Calculated properties

DFT-HSE06 run on Na2TeO4 (space group Pbam) finished: computed band gap = 3.6 eV
DFT-r2SCAN run on In2TiO3 (space group Pnma) finished: formation energy = -2.1 eV per atom
DFT-r2SCAN run on SiTi2 (space group P63/mmc, No. 194) finished: formation energy = -0.7 eV per atom
DFT-HSE06 run on CaMg5O6 (space group C2/m, No. 12) finished: volume = 10 Å³ per atom
DFT-r2SCAN run on NiCu17P9 (space group I-4m2), (301) surface, no spin finished: surface energy = 0.8 J/m²
DFT-r2SCAN run on GaMnN2 (space group Pna21, No. 33) finished: volume = 12 Å³ per atom
an optimally tuned hybrid with spin-orbit coupling run on cubic KO3Ta finished: computed band gap = 3.9 eV; vs expt.: band gap 3.6 eV (perovskite)
DFT-r2SCAN run on BaCuSb (space group P63/mmc) finished: density = 6.11 g/cm³, energy above competing phases = -19 meV/atom, cohesive energy = 3.67 eV/atom, states at Fermi level = 0.05 per eV per atom